Computed values

δ-ZnCl$_{2}$ cut to expose its (100) plane, reaction Zn* + 2 Cl* + SMe2(g) → Zn vacancy + ZnCl2(SMe2)(g) at a top Zn atom (originally bonded to 4 Cl), simulation cell with a 1.82 nm² cross-section parallel to the surface by RPBE//r2SCAN+rVV10 (remark: not checked against measurements) -> ΔE$_{rxn}$ per atom removed (overall reaction) 0.72 eV
5-coordinated surface site of ScF$_{3}$ (100), reaction Sc* + 3 F* + 2 NMe3(g) → Sc vacancy + ScF3(NMe3)2(g) at a top Sc atom (originally bonded to 5 F), simulation cell with a 1.62 nm² cross-section parallel to the surface by rev-vdW-DF2//r2SCAN+rVV10 (remark: not checked against measurements; includes a rearrangement of the surface; the vacancy's form may be peculiar to r2SCAN+rVV10) -> ΔE$_{rxn}$ per atom removed (overall reaction) 2.36 eV
(11-20) facet of α-AlF$_{3}$, reaction Al* + 3 F* + 3 C2H6(g) → Al vacancy + Al(C2H5)3(g) + 3 HF(g) at a top Al atom (originally bonded to 5 F), simulation cell with a 1.39 nm² cross-section parallel to the surface by RPBE//r2SCAN+rVV10 (remark: r2SCAN+rVV10 missed its lab check on which materials etch) -> ΔE$_{rxn}$ per atom removed (overall reaction) 8.23 eV
fluorinated (-111) facet of m-HfO$_{2}$ carrying 18.3 F per square nanometre, reaction Hf* + 4 F* + 3 HCl(g) → Hf vacancy + HfFCl3(g) + 3 HF(g) at a top Hf atom (originally bonded to 6 F; already out on the surface, 6.3 Å from its lattice site), with surface reconstruction, 1.31 nm² surface cell by RPBE//r2SCAN+rVV10 (remark: r2SCAN+rVV10 missed its lab check on which materials etch; the surface has many rebuilt forms, and lower ones may exist; the surface is metastable, as it has a lower form) -> ΔE$_{rxn}$ per atom removed (overall reaction) 1.56 eV
bulk solid ZnF$_{2}$ in P42/mnm, etch reaction ZnF2(s) + NMe3(g) → ZnF2(NMe3)(g) by rev-vdW-DF2//r2SCAN+rVV10 (remark: only r2SCAN+rVV10 has a lab check's verdict) -> ΔE$_{rxn}$ per atom removed (overall reaction) 1.21 eV
GaF3(01-12) at its sixfold site, reaction Ga* + 3 F* + 2 SiBr4(g) → Ga vacancy + GaFBr2(g) + 2 SiFBr3(g) at a top Ga atom (originally bonded to 6 F), 2.01 nm² cell by RPBE//r2SCAN+rVV10 (remark: r2SCAN+rVV10 missed its lab check on which materials etch) -> ΔE$_{rxn}$ per atom removed (overall reaction) 0.09 eV
CaF$_{2}$(111) facet, reaction Ca* + 2 F* + TMEDA(g) → Ca vacancy + CaF2(TMEDA)(g) (TMEDA = tetramethylethylenediamine) at a top Ca atom (originally bonded to 7 F), simulation cell with a 1.52 nm² cross-section parallel to the surface by HSE06-D3(BJ)//r2SCAN+rVV10 (remark: not checked against measurements) -> ΔE$_{rxn}$ per atom removed (overall reaction) 4.72 eV
β-PbF$_{2}$ (111) surface, reaction Pb* + 2 F* + 2 pyridine(g) → Pb vacancy + PbF2(py)2(g) (py = pyridine) at a top Pb atom (originally bonded to 7 F), simulation cell with a 1.35 nm² cross-section parallel to the surface by r2SCAN+rVV10 (remark: not checked against measurements; the vacancy's form may be peculiar to r2SCAN+rVV10) -> ΔE$_{rxn}$ per atom removed (overall reaction) 1.22 eV
MnCl2(10-14), reaction Mn* + 2 Cl* + 2 CF3COOH(g) → Mn vacancy + Mn(CF3COO)2(g) + 2 HCl(g) at a top Mn atom (originally bonded to 5 Cl), 1.58 nm² cell by rev-vdW-DF2//r2SCAN+rVV10 (remark: r2SCAN+rVV10 missed its lab check on which materials etch) -> ΔE$_{rxn}$ per atom removed (overall reaction) 2.70 eV
InF$_{3}$(01-12) facet, reaction In* + 3 F* + 3 H2O(g) → In vacancy + In(OH)3(g) + 3 HF(g) at a top In atom (originally bonded to 6 F), simulation cell with a 1.17 nm² cross-section parallel to the surface by ωB97M-V//r2SCAN+rVV10 (remark: r2SCAN+rVV10 missed its lab check on which materials etch) -> ΔE$_{rxn}$ per atom removed (overall reaction) 5.74 eV
HfF$_{4}$(100) with a single HfF$_{4}$ unit added, reaction Hf* + 4 F* + 2 CO(g) → HfF4(CO)2(g) at the added Hf atom (originally bonded to 6 F), simulation cell with a 1.52 nm² cross-section parallel to the surface by r2SCAN+rVV10 (remark: not checked against measurements) -> ΔE$_{rxn}$ per atom removed (overall reaction) 1.46 eV
CdF$_{2}$(111) facet, reaction Cd* + 2 F* + 2 pyridine(g) → Cd vacancy + CdF2(py)2(g) (py = pyridine) at a top Cd atom (originally bonded to 7 F), simulation cell with a 1.50 nm² cross-section parallel to the surface by rev-vdW-DF2//r2SCAN+rVV10 (remark: not checked against measurements) -> ΔE$_{rxn}$ per atom removed (overall reaction) 2.13 eV